First-principles data

According to r2SCAN+U, yttrium iron oxide (YFe₂O₄) (R3̄m, No. 166) has a volume of 12.6 Å³/atom.

According to r2SCAN+U+rVV10, bismuth vanadium oxide (Bi₂VO₅) (Cmc2₁, No. 36) has a volume of 13.8 Å³/atom.

At the HSEsol level, Li₅Te₂I (P3m1, No. 156) shows a volume of 24.9 Å³/atom.

According to DFT-r2SCAN, scandium osmium boride (ScOs₂B₃) (Cmcm, No. 63) has a volume of 10.7 Å³/atom.

At the DFT-r2SCAN level, LaPtCu (Pnma) shows a volume of 20.7 Å³/atom.

According to DFT-PBE, SrCa2Tl (I-4) has a volume of 38.7 Å³/atom.

At the DFT-PBEsol level, titanium vanadium antimonide (Ti₅VSb₂) (P4̄m2, No. 115) shows a volume of 16.6 Å³/atom.

According to r2SCAN+U, potassium chromium fluoride (KCrF₄) (P4/mmm, No. 123) has a volume of 15.3 Å³/atom.